DFT results

1. HgTiNSb in No. 156, at 4 GPa: DFT (PBE) volume 22.0 Å³/atom
2. W2N in No. 162: MACE-MPA-0 (machine-learned potential) volume 12.5 Å³/atom
3. BiNiO3 in R3c, +0.8% biaxial strain in the (0001) plane: revPBE volume 12.0 Å³/atom
4. Hf4S7Se in P3m1, -2.25% biaxial strain in the (0001) plane: PBE+D3(BJ) volume 21.2 Å³/atom